CuZn(110) on LaAlO3(10−14) (rhombohedral perovskite structure) by r²SCAN+rVV10 with HSE06 band edges -> electron barrier 1.62 eV
W5Si3 on Si(111), with segregated Ir by r²SCAN with HSE06 band edges (remark: this method failed its lab check) -> electron barrier 0.81 eV, hole barrier 0.31 eV
film of cubic LaSb(100) on tetragonal AlInP2(001) [zincblende (100)] by r²SCAN+rVV10 with HSE06 band edges (remark: this method failed a lab check: a barrier's change between two metals on one substrate) -> electron barrier 1.38 eV, hole barrier 0.81 eV
LaIr2 on InGaP2(001) by r²SCAN with HSE06 band edges (remark: this method failed its lab check) -> electron barrier 0.75 eV, hole barrier 0.99 eV
RhSi on InAs(110) by r²SCAN with HSE06 band edges (remark: this method failed a lab check: a barrier's change between two contacts on one III–V crystal; this method failed a lab check: a barrier's change between two nitrides or other such compounds on Si or Ge) -> electron barrier -0.39 eV, hole barrier 0.64 eV
Sn on N-terminated diamond(111) by r²SCAN with HSE06 band edges (remark: this method failed its lab check) -> electron barrier 1.03 eV, hole barrier 4.26 eV
NbB on Ge(111) by r²SCAN with HSE06 band edges (remark: this method failed its lab check) -> electron barrier 0.63 eV, hole barrier 0.03 eV
Au(111) on a Ta3N5(011) (pseudobrookite structure) substrate by r²SCAN+rVV10 with HSE06 band edges -> electron barrier 0.29 eV
VPd2 on AlGaAs2(110) by r²SCAN with HSE06 band edges (remark: this method failed its lab check) -> electron barrier 0.93 eV, hole barrier 0.81 eV
Pb(001) on TiO2-ended SrTiO3(001) (cubic perovskite structure) by r²SCAN+rVV10 with HSE06 band edges -> electron barrier 0.32 eV
Au5Sn on Ge(100) by r²SCAN with HSE06 band edges (remark: this method failed its lab check) -> electron barrier 0.64 eV, hole barrier 0.02 eV
film of cubic ThN(100) on chalcopyrite AgAlTe2(110) by r²SCAN+rVV10 with HSE06 band edges (remark: this method failed a lab check: a barrier's change between two metals on one substrate) -> electron barrier 0.56 eV, hole barrier 1.40 eV
amorphous B0.7Ga0.3O1.5 on monolayer MoS2 by r²SCAN with hybrid band edges (remark: a learned potential made the glass; this method failed its lab check) -> electron barrier 2.111 eV, hole barrier 3.804 eV
Pm-3m Cu3Au(110) on Pnma ScAlO3(001) by r²SCAN+rVV10 with HSE06 band edges (remark: this method failed a lab check: a barrier's change between two metals on one substrate) -> electron barrier 3.47 eV, hole barrier 3.06 eV
film of α-Al(100) on cubic MgSe2(100) by r²SCAN+rVV10 with HSE06 band edges (remark: this method failed a lab check: a barrier's change between two metals on one substrate) -> electron barrier 2.11 eV, hole barrier 0.55 eV
film of monoclinic Ni3Sn4(001) on orthorhombic MoO3(100) by r²SCAN+rVV10 with HSE06 band edges (remark: this method failed a lab check: a barrier's change between two metals on one substrate) -> electron barrier 0.27 eV, hole barrier 2.94 eV